Computed values

at 0 K, r²SCAN gives langasite-type STGS a largest linear electro-optic coefficient at constant strain of 0.51 pm/V, a max. n³r^S/ε (ε parallel to the field) of 0.26 pm/V and a constant-strain EO figure of merit n³r in the most favorable direction of 2.92 pm/V.
HSE06, with r²SCAN's spin-orbit correction predicts that the magnesium mercury telluride Mg₂HgTe₃ in Cc, No. 9 (wavelength: 355, thickness: 2000, diameter: 80, bias: 5, gap: HSE06, bands: semilocal, electron mobility: 380) (remark: with an input set by hand) has a calculated photodiode Eg of 1.78 eV.
r²SCAN gives BCu₂S₃ in Cmc2₁, No. 36 (remark: without scattering by electrons; metallic, and in good metals electrons carry most of the heat; the lattice part leaves out scattering by electrons, so may be too high) an a-axis lattice thermal conductivity at 300 K (r2SCAN, phonon BTE) of 5.95 W/m-K, a lattice contribution to the thermal conductivity along b at 300 K (Boltzmann transport, r2SCAN meta-GGA) of 6.91 W/m-K, a c-axis phonon thermal conductivity κph at T = 300 K (Boltzmann transport equation, r²SCAN meta-GGA) of 6.67 W/m-K, an isotopically pure average lattice thermal conductivity at 300 K (r2SCAN, BTE) of 6.57 W/m-K and a largest eigenvalue of κ_lat (r2SCAN, phonon BTE, T = 300 K) of 6.91 W/m-K.
r²SCAN predicts that the cadmium tin oxide Cd₆SnO₈ in Fm-3m, No. 225 has a mean atomic volume of 13.7 Å3/atom.
r²SCAN gives the Pt-Au-Zn compound Pt₆AuZn₅ in Immm, No. 71 a mean atomic volume of 14.6 Å3/atom.
r²SCAN predicts that RuSi4P4 in P1 has a lowest Grüneisen coefficient of Brillouin-zone-centre vibrations with frequencies exceeding 50 cm⁻¹ of 0.02, a Grüneisen constant of the highest-wavenumber vibration at the Brillouin zone centre of 0.98, a pressure coefficient dν/dP of the highest optical mode at Γ of 4.01 cm⁻¹ per GPa, a highest zone-centre vibrational wavenumber excluding the longitudinal-optical (LO) shift of 525 cm-1, a pressure slope dν/dP of the highest-wavenumber Raman band of 4.01 cm⁻¹ per GPa and a B (hydrostatic compression) of 129 GPa.
optB86b-vdW gives the titanium silicide Ti₃Si₂ in P4/mbm, No. 127 a mean atomic volume of 15.1 Å3/atom.
r²SCAN predicts that HgMgP₄Si₂ in I-4, No. 82 (remark: without LO-TO splitting) has a top zone-centre optical mode of 479 cm-1.
r²SCAN+rVV10 gives the strontium tungsten nitride SrWN₃ in P1, No. 1 a modulus of elasticity in shear of 62 GPa and an elastic modulus (E) of 157 GPa.
r²SCAN predicts that LiNiSn2 in Fm-3m has a √⟨v_F²⟩ of 7.33 10⁵ m/s, a plasma frequency ωp along a of 6.17 eV, an ωp (E ∥ b) of 6.17 eV and a Drude plasma frequency for E ∥ c of 6.17 eV.
r²SCAN+DMFT at 600 K with a fixed double counting gives the magnesium nickel germanide Mg₃Ni₂Ge in Fd-3m, No. 227 (remark: with mostly assumed scattering) a DMFT power factor in the paramagnetic state at 600 K of 0.1 μW/(cm K²) and a κe(600 K) from paramagnetic DMFT of 35.7 W/m-K.
Experiment gives GeS (Pnma) a formation enthalpy of -69 kJ/mol (298 K). r²SCAN+D4 gives germanium monosulfide in Cmcm, No. 63 an enthalpy of formation of -0.28 eV atom⁻¹.